## Zr$_2$V$_4$Co$_3$N$_3$ (No. 15)
DFT (r2SCAN) results
V/N: 12 Å3/atom

## Cs$_3$Ba$_4$(CO$_3$)$_3$F$_5$ (No. 186)
hybrid DFT (HSE06) results
calculated bandgap energy: 6.7 eV

## Y6As2P3Se (C2/m)
DFT (r2SCAN) results
V/N: 24 Å3/atom

## Er$_4$Pt$_9$Al$_{24}$ (No. 2)
DFT (r2SCAN) results
ρλ figure of merit along the worst transport axis: 67.9 ×10⁻¹⁶ Ω m²